DFT results

Ta3WC3 [#160] by r2SCAN+SOC (remark: doubtful: it includes the strain energy of another functional's geometry) -> ΔEf -0.5 eV/atom
TiZr2Ga2 [#127] by DFT-r2SCAN -> ΔEf -0.6 eV/atom
SrCaSb [I4/mmm] by DFT-r2SCAN -> ΔEf -1.1 eV/atom
Al3B2P4As [#8] by PET-MAD-S 1.6 (machine-learned potential) -> ΔEf -0.4 eV/atom